Computed values

When a Hf₂MoPtSi₂(110) slab (space group #31) (9.7 Å film) is calculated with DFT (r2SCAN), the E_surf is 2.33 J/m^2. We ran LAK on neutral v_{Sn} (next to 4 Ge) in Sn₃Ge₈Si (space group #25) (24-atom cell, from the pure elements) (remark: doubtful: it includes the strain energy of another functional's geometry) and found that its defect formation enthalpy ΔHf is 2.40 eV. We ran rMS-RPBEl on a Mg₅Pt₃(101) slab (space group #140) (11.7 Å film) (remark: doubtful: it includes the strain energy of another functional's geometry) and found that its E_surf is 1.10 J/m^2. We ran DFT-PBEsol on Mg₂ZnHgSSe₃ (space group #6) and found that its bulk modulus K is 55 GPa. When neutral Cu_{Ta} in TaCuGe₂ (space group #129) (32-atom cell, from the pure elements) is calculated with DFT-PBEsol, the defect formation enthalpy ΔHf is 2.11 eV. We ran DFT-PBEsol on the (001) surface of TiV3 (space group Cmcm) (10.5 Å film) and found that its E_surf is 2.36 J/m^2. When the (010) surface of La2ScTiO6 (space group P21/c) (11.3 Å film) is calculated with WC (remark: doubtful: it includes the strain energy of another functional's geometry), the E_surf is 1.24 J/m^2. We ran DFT (r2SCAN) on Cs₂AuCuSe₂ (space group #12) and found that its conduction-band effective mass is 0.40 m0. We ran DFT (r2SCAN) on Fe substituting for Bi in Ti4SnBiN2 (space group P-6m2) (1 in 4) (remark: doubtful) and found that its net spin magnetic moment per cell is 1.922 Bohr magnetons. We ran hybrid DFT (HSE06) on ReCr₂O₆ (space group #136) and found that its computed energy band gap is 1.36 eV. When Hf₂NiSi₂ (space group #127) is calculated with vdW-DF-cx, the mean density of states in a window of roughly ±0.2 eV centred on EF is 0.395 states/eV per atom. We ran rev-vdW-DF2 on Pb₈SSe₆Te (space group #65) and found that its computed widest gap in the density of states around EF is 0.314 eV and its computed gap between the highest occupied and lowest unoccupied levels is 0.314 eV. We ran SevenNet-l3i5 (machine-learned potential) on neutral Inᵢ in HfZr₆In (space group #123) (32-atom cell, from the pure elements) and found that its defect formation enthalpy ΔHf is 2.10 eV. We ran MACE-MPA-0 (machine-learned potential) on BaAuIn₃ (space group #107) and found that its lowest Γ-point phonon frequency excluding acoustic modes (imaginary reported as negative) is 36.74 1/cm. When neutral v_{S} (next to 6 Zr) in HfZrCS (space group #187) (32-atom cell, from the pure elements) is calculated with MS-PBEl (remark: doubtful: it includes the strain energy of another functional's geometry), the defect formation enthalpy ΔHf is 4.00 eV. We ran r2SCAN+rVV10 on the (10-10) surface of Zr3CoNi2Al3 (space group P-62m) (17.6 Å film) and found that its mean density of states in a window of roughly ±0.2 eV centred on EF is 0.712 states/eV per atom. We ran DFT (r2SCAN) on a thin (110)-oriented layer of Ir₄Rh₄Ni (about 11 Å thick (on the ordered crystal's own axes)) and found that its mean density of states in a window of roughly ±0.2 eV centred on EF is 1.235 states/eV per atom. We ran DFT-PBEsol on PdNi4 (space group C2/m) and found that its smallest interatomic separation is 2.422 Å. When Ba₆As₄BiSb (space group #157) is calculated with r2SCANh, the computed energy band gap is 0.83 eV. When a thin (110)-oriented layer of Zr₂TiCu (about 11 Å thick) is calculated with DFT-PBEsol, the lattice parameter along the a axis is 4.330 Å, the lattice constant b is 7.728 Å, the avg. NN distance rNN is 2.758 Å and the thickness between the outermost atoms is 8.730 Å. When Si₈P₇N (space group #8) is calculated with hybrid DFT (HSE06), the median energy of optical excitations is 5.071 eV. We ran r2SCAN+rVV10 on neutral v_{O} (next to 3 Cr and 1 Mn) in Mn₂Cr₃FeO₈ (space group #166) (28-atom cell, from the pure elements) and found that its defect formation enthalpy ΔHf is 5.62 eV. We ran HSE12s on TaIrSi (space group Pnma) and found that its mean density of states in a window of roughly ±0.4 eV centred on EF is 0.182 states/eV per atom. When Zr₃CoGe₂ (space group #62) is calculated with DFT-PBEsol, the bulk modulus K is 138 GPa.